First-principles data

* ScCuS2 (I-42d), [001], [110] shear strain component = +3.38%: GAM relative permittivity εr (electronic contribution, averaged over directions) 7.449, orientationally averaged refractive index in the long-wavelength limit 2.729
* Nb3Sr2CsO10 (P4/mmm): HLE16 relative permittivity εr (electronic contribution, averaged over directions) 4.358, orientationally averaged refractive index in the long-wavelength limit 2.088, birefringence n∥ − n⊥ relative to the optic axis -0.251
* PbLi2GeSe2S2 (Fmm2): DFT-PBEsol relative permittivity εr (electronic contribution, averaged over directions) 9.045, orientationally averaged refractive index in the long-wavelength limit 3.007
* Rb2ScInI2Br4 (P-1): DFT-PBEsol relative permittivity εr (electronic contribution, averaged over directions) 4.256, orientationally averaged refractive index in the long-wavelength limit 2.063
* rock-salt CaO (Fm-3m): DFT-PBEsol relative permittivity εr (electronic contribution, averaged over directions) 3.855, orientationally averaged refractive index in the long-wavelength limit 1.963, birefringence n∥ − n⊥ relative to the optic axis 0.000 [experimental value: electronic permittivity = 3.28 (square of refractive index), refractive index = 1.838 (free lime in clinker)]
* SnPb2Ba3S6 (C2): DFT-PBEsol relative permittivity εr (electronic contribution, averaged over directions) 8.482, orientationally averaged refractive index in the long-wavelength limit 2.912
* Mg2Ge3O8 (C2/m): r2SCAN+D3(BJ)-ATM relative permittivity εr (electronic contribution, averaged over directions) 3.284, orientationally averaged refractive index in the long-wavelength limit 1.812
* Tl2Fr2I3Br (Pm): DFT-PBEsol relative permittivity εr (electronic contribution, averaged over directions) 4.024, orientationally averaged refractive index in the long-wavelength limit 2.006
* Al2CaSrSi2O8F2 (C2): DFT (r2SCAN) relative permittivity εr (electronic contribution, averaged over directions) 2.787, orientationally averaged refractive index in the long-wavelength limit 1.669
* GaAlIn2S2TeSe (Pm): DFT-PBEsol relative permittivity εr (electronic contribution, averaged over directions) 11.36, orientationally averaged refractive index in the long-wavelength limit 3.371
* InLiNa2BrCl5 (P1): DFT-PBEsol relative permittivity εr (electronic contribution, averaged over directions) 2.807, orientationally averaged refractive index in the long-wavelength limit 1.675
* ordered Al0.5Ga1.5S3 (P1): r2SCAN+D3(BJ)-ATM relative permittivity εr (electronic contribution, averaged over directions) 5.202, orientationally averaged refractive index in the long-wavelength limit 2.281